{"formula": "TiN", "sg": "Fm-3m", "case": "open step edge running parallel to [11-2] on N-terminated (111) terraces, (7 11 9) vicinal surface, unreconstructed, single-layer step, terrace 13.4 Å, second-lowest edge termination in PBEsol at midway chemical potentials, lowest-coordinated atom N with 2 neighbours, zero net excess relative to bulk and terraces", "xc": "LDA on rescaled PBEsol geometries", "remark": "such dipoles came out smaller than the few measured ones", "step dipole moment per period (positive if it lowers the work function) [D]": 0.752}
{"formula": "Ba-substituted Pbca Hf0.5Zr0.5O2 (antipolar orthorhombic), Ba/(all cations) = 3.12%, compensating O vacancy site fraction = 1.56%", "case": "lattice-matched to the polar phase's (111) plane under -2% biaxial strain, own minimum-energy orientation, cation disorder from a single Zr16Hf15BaO63 SQS", "xc": "r²SCAN", "remark": "not checked against measurements", "shortest edge of the pseudocubic cell [Å]": 5.003, "middle edge of the pseudocubic cell [Å]": 5.083, "longest edge of the pseudocubic cell [Å]": 5.236}
{"formula": "Zn2SnO4 (P4122) with 6.25% of the O sites occupied by Cl (3.1×10²¹ cm⁻³)", "case": "periodic array of neutral dopants, site beside 3 Zn and 1 Sn, at the undoped r2SCAN lattice, no spin-orbit coupling", "xc": "HSE06 on r²SCAN geometries", "remark": "this method missed its lab check", "Fermi level above the valence band edge [eV]": 4.985, "rise of the absorption edge [eV]": 1.759, "optical effective mass of the electrons [m_e]": 0.570, "unscreened plasma energy [eV]": 2.73}
{"formula": "gas-phase proton-transfer reaction SiH2I2 + CH3CH(CH3)OH → SiH2IOCH(CH3)2 + HI", "xc": "ωB97X-D3(BJ)", "Si-I distance (reacting bond in the first reactant) [Å]": 2.41, "Si-I Mayer bond order (reacting bond in the first reactant)": 1.18, "Hirshfeld charge on the Si in the first reactant [e]": 0.24, "H-O distance (reacting bond in the second reactant) [Å]": 0.96, "H-O Mayer bond order (reacting bond in the second reactant)": 0.98}
{"formula": "gas-phase dissociation YCl2(NMe2)⁻ → YCl2⁻ + NMe2", "xc": "ωB97M-V//ωB97X-D3(BJ)", "remark": "not checked against measurements", "dissociation energy at 0 K [eV]": 3.15}
{"formula": "Cl-modified α-Al2O3(0001) (O → 2 Cl, 2.9 nm⁻², from the bare surface)", "case": "recoil ejection of AlCl from the surface, kick along the outward normal to the group fragment of 1 Al and 1 Cl as a whole with ligands that it shared with its neighbours, which has 3 Al-O and 1 Cl-Al bonds to the surface and whose Al lies 2.31 Å below the highest atom, 1.37 nm² cell at 0 K, one trajectory after a recoil of 22.56 eV", "xc": "r²SCAN molecular dynamics", "gain in potential energy (at 6.5 fs) [eV]": 1.98, "gain in potential energy (at 13.23 fs) [eV]": 5.37, "gain in potential energy (at 20.39 fs) [eV]": 8.44, "gain in potential energy (at 29.53 fs) [eV]": 11.37, "gain in potential energy (at 39.61 fs) [eV]": 12.95, "gain in potential energy (at 50.59 fs) [eV]": 13.80}
{"formula": "hydroxylated monoclinic-phase HfO2 (-111), OH site density 2.3 per nm² terminal plus 2.3 per nm² bridging", "case": "reaction O-Zr(NMe2)3* + H2O → O-Zr(NMe2)2(OH)* + HNMe2 (co-reactant's ligand exchange; following O-H* + Zr(NMe2)4 → O-Zr(NMe2)3* + HNMe2; the grafted Zr is bonded to two O of the surface), slab model with a 1.31 nm² lateral cell", "xc": "transition-state theory on HSE06-D3(BJ)//r²SCAN+rVV10", "remark": "r2SCAN+rVV10 missed its lab check on barriers; the barrier may be largely the molecule's release from another site", "log10 of the rate of crossing the barrier in s⁻¹ (from the gas at 1 Torr, per free site, 300 °C)": 0.1, "log10 of the rate of crossing the barrier in s⁻¹ (from the gas at 1 Torr, per free site, 400 °C)": 0.4, "log10 of the rate constant of crossing the barrier in s⁻¹ (from the adsorbed state, 100 °C)": -5.3, "log10 of the rate constant of crossing the barrier in s⁻¹ (from the adsorbed state, 200 °C)": -1.5, "log10 of the rate constant of crossing the barrier in s⁻¹ (from the adsorbed state, 300 °C)": 1.0, "log10 of the rate constant of crossing the barrier in s⁻¹ (from the adsorbed state, 400 °C)": 2.8}
{"formula": "substitutional Pd on one Si site 1.9 Å below the Si-terminated PtSi(011) surface", "case": "axes chosen so that b < a < c", "xc": "rev-vdW-DF2", "height of Pd above the clean surface's top atoms [Å]": -2.05, "displacement of Pd from the lattice site [Å]": 0.29, "distance from Pd to the nearest Si [Å]": 2.38, "distance from Pd to the nearest Pt [Å]": 2.66, "Bader charge of Pd [e]": -0.32, "largest displacement of a host atom [Å]": 0.54}
{"formula": "CoCl2(10-14) with an extra CoCl2 formula unit", "case": "ligand transfer Cl* + Hhfac → hfac* + HCl, which hands hfac to the added Co atom (originally bonded to 4 Cl), periodic surface cell, 1.49 nm² in area", "xc": "r²SCAN+rVV10", "O-Co distance at the transition state (a bond that the reaction forms) [Å]": 2.00, "H-Cl distance at the transition state (a bond that the reaction forms) [Å]": 1.48, "H-O distance at the transition state (a bond that the reaction breaks) [Å]": 1.28, "Cl-Co distance at the transition state (a bond that the reaction breaks) [Å]": 2.36, "lower bound on the transition state's imaginary frequency [cm-1]": 479}
{"formula": "Ni2Al3", "sg": "P-3m1", "case": "vacancy-mediated gold diffusion, on the Ni sublattice, in a pair with one Ni vacancy", "xc": "PBEsol on r²SCAN geometries", "remark": "the same calculation in r2SCAN missed its lab check; the whole cell distorts, so it may depend on the cell's size; an upper bound", "activation energy of diffusion at a fixed vacancy concentration [eV]": 2.60}
{"formula": "polar orthorhombic (Pca21) HfO2 with Al on 6.25% of the cation sites and Mo on 3.12% of the cation sites", "case": "stress-free, one quasi-random Hf29Al2MoO64 cell, uniform polarization reversal with the polar and spacer layers swapping roles", "xc": "GGA-PBEsol", "remark": "the same calculation in r2SCAN+rVV10 missed its lab check; real films switch at far lower fields", "intrinsic coercive field from the path's steepest slope (forward) [MV/cm]": 9.8, "intrinsic coercive field from the path's steepest slope (backward) [MV/cm]": 10.5}
{"formula": "amorphous oxide of In and Zn in the atomic ratio 1:1", "case": "O atom (bonded to 2 In and 1 Zn; to 3 In and 1 Zn without the defect; 3.70 Å from the defect) at an O vacancy with one H 3.6 Å away (charge -1; as H on metal; the missing O was bonded to 1 In and 3 Zn; the metals nearest to the vacant site are In at 2.0 Å, Zn at 2.1 Å, In at 2.4 Å, In at 2.6 Å and Zn at 3.1 Å)", "xc": "HSE06 on r²SCAN geometries", "remark": "such values missed their lab check; a learned potential made the glass; it may ionize in a larger cell; metals trap two of the electrons, and in HSE06 such forms are almost never as stable as charge +1; the sign means little, as η is near 1", "quadrupole coupling C_Q of ¹⁷O [MHz]": 4.66}
{"formula": "antipolar orthorhombic (Pbca) HfO2 with Be on 3.12% of the cation sites and compensating vacancies on 1.56% of the O sites", "case": "clamped to the polar phase's (001) plane at -2% biaxial strain, in its own lowest orientation, one quasi-random Hf31BeO63 cell", "xc": "r²SCAN+rVV10", "remark": "not checked against measurements", "calculated band gap (counting any defect levels) [eV]": 4.21}
{"formula": "Ge4Se3S", "sg": "P-1", "case": "tin incorporated on the sulfur sublattice, atomically ordered alloy", "xc": "HSE06", "remark": "a lower state may be missing; a charge may not be stable", "emission width at 300 K (hole capture at charge -1) [eV]": 0.25}
{"formula": "diamond cubic Si", "sg": "Fd-3m", "case": "Ga on Si's site next to Te on Si's site, charge 0, spin 1/2, about C3v symmetry, nucleus: Si with 3 Si at 2.33 to 2.34 Å and 1 Te at 2.62 Å, with the most spin, mean of 3 alike", "xc": "HSE06", "remark": "the cell is far too small for this state; sensitive to the k-mesh; the isotropic part lacks core polarization", "principal ²⁹Si hyperfine value (smallest in size) [MHz]": -1.38, "principal ²⁹Si hyperfine value (middle in size) [MHz]": -1.53, "principal ²⁹Si hyperfine value (largest in size) [MHz]": -25.1}
{"formula": "amorphous SiOCN with 11 at.% H (Si40O40N18C10H14 model)", "case": "reaction Si-C + HCl → Si-Cl + H-C of one molecule with one Si-C bond, for one representative 1.88 Å Si–C bond, attacked Si coordinated by 2 O and 2 C, leaving C by 2 H and 2 Si, at 106°, 107° and 120° to the breaking bond", "xc": "transition-state theory on r²SCAN+rVV10", "remark": "not checked against measurements; the glass is a bond-switching model; may be several orders of magnitude too high; no tunnelling or back reaction", "log10 of the rate constant in s⁻¹ (once the molecule is beside the bond, 25 °C)": -20.7, "log10 of the rate per bond in s⁻¹ (in equilibrium with the gas at 1 bar, 25 °C)": -20.9}